compound & symmetry & case & theory & remark & result \\
\hline
monoclinic HfO$_2$ & - & Ti substitutional on Hf next to interstitial O (Ti$_{\mathrm{Hf}}$–O$_{\mathrm{i}}$), charge state +1, total spin 1/2, approximate point group C1 & PBEsol on HSE06 geometries & - & net spin on all the Hf atoms -0.01 electrons; net spin on all the O atoms 1.01 electrons; net spin on all the Ti atoms -0.01 electrons \\
CoSi$_2$ & Fm$\bar{3}$m & vacancy-assisted Sc migration, Sc substituting for Co together with an Co vacancy as the initial state, whose lowest-energy solute-vacancy complex places Sc on an Si site & r2SCAN meta-GGA & - & Bader charge of Sc (in the lowest state) 1.50 e; magnetic moment of Sc (in the lowest state) 0 μB; relaxation volume (in the lowest state) 11.4 Å³; shortest Sc-Co distance (in the lowest state) 2.53 Å; shortest Sc-Si distance (in the lowest state) 2.60 Å \\
the aqueous cleavage of the Si-O bond of Si(OH)3-OSi(CH3)3 (a cluster model of a silylated oxide or low-k film) by OH⁻ & - & 3 further explicit waters, etchant at 1 mol/L, associative path & PBE0-D3(BJ)/SMD//B3LYP-D4 & this method missed its lab check & Gibbs energy of the reactant complex relative to the separated reactants (25 °C) -11.2 kJ/mol; Gibbs energy of the first transition state relative to the separated reactants (Si-O forms, 25 °C) 47.8 kJ/mol; Gibbs energy of the intermediate relative to the separated reactants (adduct, 25 °C) 33.2 kJ/mol; Gibbs energy of the second transition state relative to the separated reactants (Si-O breaks, 25 °C) 46.5 kJ/mol; Gibbs energy of the product complex relative to the separated reactants (25 °C) 1.0 kJ/mol \\
an O vacancy near the interface of amorphous HfO2 on monolayer MoS2 & - & 6.1 Å into the amorphous HfO2 from interface 2, at a site bonded to 3 Hf, Fermi level at the VBM of monolayer MoS2, against O2 molecules & HISS & one site in one model; not checked against measurements & formation energy (charge +1) 3.26 eV; formation energy (charge 0) 6.58 eV \\
a-InGaZnO$_4$ obtained at a quenching rate of 3 K ps⁻¹ & - & Zn atom (neighbours O at 1.99, 2.00 and 2.13 Å; H at 1.65 Å; nearest metal Zn at 2.64 Å; 1.65 Å from the defect) at an O vacancy holding one H (charge -1; as H on metal; the missing O was bonded to 2 Ga and 2 Zn; nearest metals Ga at 1.6 Å, Zn at 1.7 Å, Zn at 2.0 Å, Ga at 2.5 Å and Zn at 3.4 Å) & LAK on r2SCAN geometries & such values missed their lab check; a learned potential made the glass; it may ionize in a larger cell; metals trap two of the electrons, and in HSE06 such forms are almost never as stable as charge +1 & quadrupole coupling C_Q of ⁶⁷Zn 14.9 MHz; field-gradient asymmetry η 0.56 \\
hexagonal BN & - & N-on-B antisite defect next to an O substitutional on N (N$_{\mathrm{B}}$–O$_{\mathrm{N}}$), at the measured lattice, charge +1, Cs symmetry, atom: the defect's N, with 2 N as neighbours & HSE06 hybrid DFT & - & single-atom (Einstein) wavenumber (stiffest axis, with all other atoms held) 1042 cm-1 \\
interstitial C at the coincidence interface of Si-terminated CoSi2(111) with Ti(0001) & - & one solute atom per 0.86 nm², matched at 7:12 surface cells, rotated by 10.9°, Ti strained by -2.2% and -2.2% & r2SCAN meta-GGA & not checked against measurements; an idealized interface, with no sites tried inside the Ti; the partner has distorted; it's nearly two separate defects in one place; the fracture surfaces are metastable; the host has moments that may be an artifact; the interface was relaxed in a higher electronic state; the conductor would break within itself first & free-surface segregation energy from its most stable form, which pushes one Co off its site into an interstice, in bulk CoSi2 (negative if bound) (solute on the CoSi2 fracture surface) -1.07 eV \\
atomic H on mixed-terminated (Al/Ni) NiAl(110) precovered with 3.2 PF$_3$ species per nm² & - & 0.94 nm² surface supercell & optB88-vdW//rev-vdW-DF2 & the same calculation in rev-vdW-DF2 missed its lab check on clean surfaces & formation energy (against H2(g)) -0.26 eV; change in adsorption energy from the clean surface (positive if weaker) -0.01 eV \\
amorphous phase of In-Ga-Zn-O with 2:1:3 cation stoichiometry & - & Zn atom (neighbours O at 1.90, 1.91, 2.04, 2.19 and 2.43 Å; nearest metal Zn at 2.58 Å; 2.49 Å from the defect) at interstitial H (charge +1; as a hydroxyl; nearest metals Zn at 2.4 Å, Zn at 2.5 Å, In at 2.5 Å, Ga at 2.7 Å and In at 2.7 Å) & HSE06 ΔSCF on r2SCAN geometries & not checked against measurements; a learned potential made the glass; includes a lasting rearrangement of the glass; without the cell's charged background, about 0.2 eV higher per unit of positive charge & core-level Zn 2p binding-energy shift (relative to its element's mean in the defect-free film) -0.02 eV \\
hafnon (HfSiO$_4$) & - & F substitutional on O next to a Si-on-Hf antisite defect (F$_{\mathrm{O}}$–Si$_{\mathrm{Hf}}$), charge -1, atom: O with 2 Si at 1.63 to 1.90 Å and 1 Hf at 2.23 Å, 1.9 Å from the defect & HSE06 ΔSCF on r2SCAN geometries & such values missed their lab check & core-level O 1s binding-energy shift (relative to the perfect crystal) -0.37 eV \\
C diffusion along the Σ13 (31-40)[0001] symmetric tilt grain boundary in hcp Ru & - & - & RPBE & the same calculation in r2SCAN missed its lab check & activation energy including any defect formation (along [0001]) 0.68 eV; activation energy including any defect formation (along [5-720]) 1.67 eV; activation energy in the easiest direction minus the bulk's -0.72 eV; activation energy in the easiest direction minus the bulk's, plus the segregation energy -1.78 eV \\
beta-Ga$_2$O$_3$ & C2/m & Fe substitutional on Ga next to a Zn substitutional on Ga (Fe$_{\mathrm{Ga}}$–Zn$_{\mathrm{Ga}}$), most stable configuration of each charge state & DD-r2SCAN & the spin is unsure; not checked against measurements & transition level above valence band (+1/0) 0.95 eV; pressure coefficient of the transition level's height above the valence band (+1/0) 15 meV/GPa; pressure coefficient of the transition level's depth below the conduction band (+1/0) 30 meV/GPa \\
amorphous Si2N2O with 1.7 NH2, 3.4 OH and 3.4 NH per nm² & - & etch step (*NH)(*O)Si(OH)2 + H2O(g) → (*O)Si(OH)3 + *NH2 (H2O breaking the Si-N back bond; once the site has reacted with 1 H2O), at the Si that starts bonded to O at 1.62, O at 1.63, O at 1.66 and N at 1.71 Å, whose 1.71 Å bond breaks, 1.18 nm² cell & r2SCAN+rVV10 & its edge-sharing tetrahedra may be unusually reactive; one patch of a glass that a learned potential made; one site of one small amorphous model; the surface is metastable, as it has a lower form & length of the new Si-O bond in the product 1.64 Å; length of the new N-H bond in the product 1.01 Å \\
(CH$_3$)$_3$CN elimination from Mo((CH$_3$)$_3$CN)2(N(CH$_3$)$_2$)2* to Mo((CH$_3$)$_3$CN)(N(CH$_3$)$_2$)2* + (CH$_3$)$_3$CN* on Mo(110) with a CO precoverage of 4.6 per nm² & - & 1.75 nm² surface supercell & r2SCAN+rVV10//rev-vdW-DF2 & the same calculation in rev-vdW-DF2 missed its lab check on clean surfaces' barriers & activation barrier from the adsorbed reactant 0.64 eV; energy of the transition state less that on the clean surface, both relative to the gas 0.35 eV \\
Cu & Fm$\bar{3}$m & Ta-P pair (Ta on Cu's site and P on Cu's site), 108 atoms in the defect-free supercell & PBEsol on rescaled r2SCAN geometries & the same calculation in r2SCAN missed its lab check on indium's pairs in Cu and Ag & binding energy (of the most stable configuration found, positive if they attract) 0.296 eV \\
GaAl$_7$N$_8$ & Cm & Ce substitutional on Al (Ce$_{\mathrm{Al}}$), ordered alloy, Wyckoff position 4b, coordinated by 4 N at an average distance of 1.89 Å & HSE06 hybrid DFT & - & distance from the Ce atom to its nearest neighbour, N (charge +1) 2.14 Å; displacement of the Ce atom from the lattice site (charge +1) 0.06 Å; distance from the Ce atom to its nearest neighbour, N (charge 0) 2.23 Å; displacement of the Ce atom from the lattice site (charge 0) 0.02 Å \\